First-principles data

1. amorphous SiO2 surface bearing 4.1 OH groups per nm², methoxo(methyl)bis(methylcyclopentadienyl)hafnium adsorbed on a full inhibitor layer of trimethoxy(propyl)silane (bound by Si(nPr)(OMe)3 + H* → SiC5H13O2* + CH4O; 2.8 per nm²), 1.45 nm² cell, gas at 10 Pa: transition-state theory on rev-vdW-DF2//r2SCAN+rVV10 (remark: not checked against measurements; one patch of a glass that a learned potential made; the slab has a lower form; with estimated vibrations) log10 of the equilibrium fractional coverage by the intact molecule, ignoring reactions (250 °C) -9.4